Computed values

| compound | case | method | remark | thermodynamically stable charge state with EF at the 4H-SiC valence band maximum [e] | lowest-formation-energy charge state at the 4H-SiC conduction band minimum [e] |
|---|---|---|---|---|---|
| (V_O + N) complex near the SiO₂/4H-SiC interface, polar faces | 0.7 Å into the amorphous SiO2 from interface 2, the C face, (000-1), of 4H-SiC against SiO2 | TASK | one site in one model; shallow levels aren't counted | 1 | -1 |